DFT results

At the HSE06 on r2SCAN+rVV10 geometries level, zinc blende AlN with Li on 4.17% of the cation sites and Ti on 8.33% of the cation sites (stress-free, one quasi-random Al42Ti4Li2N48 cell) (remark: not checked against measurements) shows a relative energy (wurtzite phase = 0) of 87.9 meV per formula unit. At the DFT (LDA) level, rock salt Al0.75Sc0.25N with Zn on 18.8% of the cation sites and compensating vacancies on 6.25% of the N sites (stress-free, one quasi-random Al27Sc12Zn9N45 cell) (remark: the same calculation in r2SCAN+rVV10 missed its lab check) shows a relative energy (wurtzite phase = 0) of 12.6 meV per formula unit. At the HSE06 on r2SCAN+rVV10 geometries level, B3-type AlN with cation-site occupancies of 25% Mg and 25% Si (fully relaxed, single Al24Mg12Si12N48 SQS) (remark: not checked against measurements) shows a relative energy (wurtzite phase = 0) of 56.2 meV per formula unit. At the r2SCAN+rVV10 level, rock salt-type Al0.75Sc0.25N:Gd (2.08% of cations) (fully relaxed, single Al35Sc12GdN48 SQS) (remark: this method missed its lab check) shows a relative energy (wurtzite phase = 0) of 183.3 meV per formula unit. According to r2SCAN+rVV10, rocksalt-structured AlN with 8.33% of its cation sites taken by Zn and 4.17% by V (fully relaxed, single Al42Zn4V2N48 SQS) (remark: this method missed its lab check) has a relative energy (wurtzite phase = 0) of 347.7 meV per formula unit. At the DFT (r2SCAN) level, B3-type AlN with cation-site occupancies of 25% Ca and 25% Zr (fully relaxed, single Al24Ca12Zr12N48 SQS) (remark: not checked against measurements) shows a relative energy (wurtzite phase = 0) of 145.1 meV per formula unit. At the DFT (LDA) level, h-BN-like Al0.67Sc0.33N with 8.33% In substitution on the cation sublattice, layers constrained to be planar (fully relaxed, single Al28Sc16In4N48 SQS) (remark: not checked against measurements) shows a relative energy (wurtzite phase = 0) of 58.0 meV per formula unit. According to DFT (r2SCAN), zinc blende Al0.67Sc0.33N doped with 2.08% Y on the cation sites (fully relaxed, single Al31Sc16YN48 SQS) (remark: not checked against measurements) has a relative energy (wurtzite phase = 0) of 109.9 meV per formula unit. At the HSE06 on r2SCAN+rVV10 geometries level, rock salt-type GaN:Sc (16.7% of cations) (fully relaxed, single Ga40Sc8N48 SQS) (remark: the same calculation in r2SCAN+rVV10 missed its lab check) shows a relative energy (wurtzite phase = 0) of 648.9 meV per formula unit. According to DFT-PBEsol, rock salt-type Al0.75Sc0.25N:B (8.33% of cations) (fully relaxed, single Al32Sc12B4N48 SQS) (remark: the same calculation in r2SCAN+rVV10 missed its lab check) has a relative energy (wurtzite phase = 0) of 105.3 meV per formula unit. At the DFT (r2SCAN) level, B3-type AlN with cation-site occupancies of 4.17% Ca and 2.08% V (fully relaxed, single Al45Ca2VN48 SQS) (remark: not checked against measurements) shows a relative energy (wurtzite phase = 0) of 66.0 meV per formula unit. According to HSE06 on r2SCAN+rVV10 geometries, B1-phase AlN with Hf occupying 12.5% of the cation sites and 4.17% of the cation sites vacant for charge compensation (fully relaxed, single Al40Hf6N48 SQS) (remark: the same calculation in r2SCAN+rVV10 missed its lab check) has a relative energy (wurtzite phase = 0) of 203.1 meV per formula unit.